Calculated properties

[PBEsol] Co diffusion along the Σ3 (111)[1-10] symmetric tilt grain boundary in bcc Nb (remark: the same calculation in r2SCAN missed its lab check; the interface's composition is only metastable; a lower structure of the clean boundary exists): Co–V pair migration energy along [1-10] (Nb sites) = 1.94 eV, Co–V pair migration energy along [11-2] (Nb sites) = 1.97 eV, barrier to cobalt migration by an interstitial or interstitialcy mechanism along [1-10] = 2.02 eV, barrier to cobalt migration by an interstitial or interstitialcy mechanism along [11-2] = 2.02 eV